DFT results

## monoclinic ordered KLiCdSe₁.₅S₀.₅ (C2, No. 5)
r2SCAN meta-GGA results
mean distance d_avg of the 20 nearest atoms from the K site: 3.925 Å